Formula  Symmetry  System  Theory  Remark  Isotropic hyperfine coupling constant of ¹⁷⁷Hf [MHz]  Dipolar ¹⁷⁷Hf hyperfine coupling constant T (A∥ = a_iso + 2T) [MHz]
monoclinic HfO2  P21/c  Mn on Hf's site, charge +2, spin 5/2, about C1 symmetry, nucleus: Hf with 7 O at 2.02 to 2.29 Å, 3.89 Å from the atom with the most spin  PBEsol on HSE06 geometries  hardly checked against measurements for such a metal; the isotropic part lacks core polarization  -3.98  0.15